{"formula": "Pt2SeS", "sg": "P4/mmm", "xc": "r2SCAN meta-GGA", "density of states within about 0.4 eV of the Fermi level [states/eV per atom]": 0.468, "shear modulus (Hill average) [GPa]": 39.54, "Young's modulus (Hill average) [GPa]": 109.3, "energy of mixing from PtS and PtSe in the Fm-3m structure [meV/atom]": 32.45, "Poisson's ratio (Hill average)": 0.382, "longitudinal speed of sound in a polycrystal [km/s]": 4.116}
{"formula": "cubic Laves phase LaCo2", "xc": "WC", "remark": "doubtful: a missing or small moment may come from starting with too little spin, or none", "density of states within about 0.4 eV of the Fermi level [states/eV per atom]": 1.778, "largest spin moment on one atom [μB]": 0.000}
{"formula": "Ga5N4As", "sg": "R3m", "case": "P_{N} (site 2 of 4), sublattice concentration 1/16", "xc": "r2SCAN meta-GGA", "density of states within about 0.4 eV of the Fermi level [states/eV per atom]": 0.069}
{"formula": "La8SiGe5", "sg": "I-4", "case": "neutral La interstitial, 28-atom cell", "xc": "r2SCAN meta-GGA", "density of states within about 0.4 eV of the Fermi level [states/eV per atom]": 0.567}
{"formula": "Ca2Pd2Si", "sg": "Fdd2", "case": "Hf_{Ca}, sublattice concentration 1/12", "xc": "r2SCAN meta-GGA", "density of states within about 0.4 eV of the Fermi level [states/eV per atom]": 0.466}
{"formula": "ZrV4W", "sg": "F-43m", "case": "Vac_{Zr}^{×}, periodic cell with 24 atoms", "xc": "HSE06 hybrid DFT", "density of states within about 0.4 eV of the Fermi level [states/eV per atom]": 0.769}
{"formula": "Ti2WNi", "sg": "Fm-3m", "case": "Hf_{Ti}, sublattice concentration 1/16", "xc": "DFT (PBEsol)", "density of states within about 0.4 eV of the Fermi level [states/eV per atom]": 0.684}
{"formula": "TaNb6MoC4", "sg": "P3m1", "case": "N_{i}^{×}, periodic cell with 48 atoms", "xc": "SG4", "density of states within about 0.4 eV of the Fermi level [states/eV per atom]": 0.402}
{"formula": "Ba4PdRh7Cd4", "sg": "Cm", "xc": "r²SCAN+D3(BJ)", "density of states within about 0.4 eV of the Fermi level [states/eV per atom]": 0.782}
{"formula": "SrCa3Pd4", "sg": "P4/mmm", "case": "V_{Sr}^{×}, periodic cell with 32 atoms", "xc": "optPBE-vdW", "density of states within about 0.4 eV of the Fermi level [states/eV per atom]": 0.415}
{"formula": "Sr2InSn", "sg": "P21/m", "case": "Ca substituting for Sr (next to 4 In and 3 Sn), 1 in 16", "xc": "DFT (PBEsol)", "density of states within about 0.4 eV of the Fermi level [states/eV per atom]": 0.550}
{"formula": "TiMoS2Te2", "sg": "P-6m2", "case": "Te_{Ti}^{×}, periodic cell with 24 atoms", "xc": "DFT-LDA", "density of states within about 0.4 eV of the Fermi level [states/eV per atom]": 0.476, "net spin moment of the cell [μB]": 0.000, "largest spin moment on one atom [μB]": 0.000}
{"formula": "La2ScPdO6", "sg": "C2/m", "case": "H_{i}^{×}, periodic cell with 30 atoms", "xc": "vdW-DF2", "remark": "doubtful: the average over energy may be far from the value at the Fermi level itself, and can even change the other way", "density of states within about 0.4 eV of the Fermi level [states/eV per atom]": 0.170}
{"formula": "Pt4AgZn5", "sg": "P4/mmm", "case": "neutral Pt vacancy (site 2 of 2), 40-atom cell", "xc": "r²SCAN+SOC", "density of states within about 0.4 eV of the Fermi level [states/eV per atom]": 0.239}
{"formula": "CrCo3", "sg": "P6_3/mmc", "xc": "r2SCAN meta-GGA", "density of states within about 0.4 eV of the Fermi level [states/eV per atom]": 1.541, "spin polarisation near the Fermi level [%]": -6.96, "largest spin moment on one atom [μB]": 1.966}
{"formula": "Ba4SbS2", "sg": "P2_1/m", "xc": "HISS", "density of states within about 0.4 eV of the Fermi level [states/eV per atom]": 0.488}
{"formula": "Ba3Pt7Cu2", "sg": "R-3m", "case": "V_{Pt}^{×} (7-fold site), periodic cell with 36 atoms", "xc": "WC", "density of states within about 0.4 eV of the Fermi level [states/eV per atom]": 0.441}
{"formula": "Sc2NbB6", "sg": "P6/mmm", "case": "neutral Nb-on-Sc antisite, 27-atom cell", "xc": "DFT-LDA", "density of states within about 0.4 eV of the Fermi level [states/eV per atom]": 0.121}
{"formula": "Hf3NbCN2", "sg": "I4mm", "case": "O_{C}, sublattice concentration 1/5", "xc": "SCAN+rVV10", "density of states within about 0.4 eV of the Fermi level [states/eV per atom]": 0.408}
{"formula": "MgFe3C", "sg": "R-3m", "case": "O substituting for C, 1 in 7", "xc": "vdW-DF2", "density of states within about 0.4 eV of the Fermi level [states/eV per atom]": 0.965, "spin polarisation near the Fermi level [%]": -29.68, "net spin moment of the cell [μB]": 26.23, "largest spin moment on one atom [μB]": 1.342}
{"formula": "Y3WO7", "sg": "C2221", "xc": "HSE06 hybrid DFT", "density of states within about 0.4 eV of the Fermi level [states/eV per atom]": 0.166}
{"formula": "W7Mo5", "sg": "Cmmm", "case": "V_{W}^{×} (site 3 of 3), periodic cell with 24 atoms", "xc": "DFT (PBEsol)", "density of states within about 0.4 eV of the Fermi level [states/eV per atom]": 0.602}
{"formula": "Ta3CrSe8", "sg": "P-6m2", "case": "Se_{i}^{×}, periodic cell with 36 atoms", "xc": "DFT (PBEsol)", "remark": "not the ground state", "density of states within about 0.4 eV of the Fermi level [states/eV per atom]": 0.625, "spin polarisation near the Fermi level [%]": 13.28, "net spin moment of the cell [μB]": 6.522, "largest spin moment on one atom [μB]": 2.840}
{"formula": "PuGe3", "sg": "Pm-3m", "xc": "HISS", "remark": "not the ground state; doubtful: the cells may be in different spin or electronic states, so their differences needn't come from the stated change", "density of states within about 0.4 eV of the Fermi level [states/eV per atom]": 0.508, "spin polarisation near the Fermi level [%]": 20.55, "largest spin moment on one atom [μB]": 4.666}